Computed values

According to PBEsol, BaTiO2S (space group Pm) has a calculated min. direct gap of 1.698 eV. According to CHGNet 0.3.0 (machine-learned potential), δ′-Al3Li (-0.75% strain applied along the [111] axis) has an atomic volume of 16.3 Å³ per atom. At the r2SCAN+D3(BJ) level, N2SiZn (space group P-6m2) (P = 12 GPa) shows an electronic DOS in a window of about ±0.2 eV centered on the Fermi energy of 0.236 states/eV per atom and an average Fermi velocity of 5.494 10⁵ m/s. At the PBE0 level, BiI6RbTl2 (space group Fm-3m) (with the lattice vectors of Cs2RbBiI6) shows a calculated E_gap of 4.06 eV.